Calculated properties

crystal, symmetry, theory, remark, result
hexagonal CaSb, "P6_3/mmc, #194", DFT (PBEsol), doubtful, optical constant n at 589 nm 1.758; optical constant k at λ = 589 nm 0.881
cubic Cd2Si, "Fm-3m, #225", DFT (PBEsol), doubtful, optical constant n at 589 nm 4.522; optical constant n at 193 nm 0.436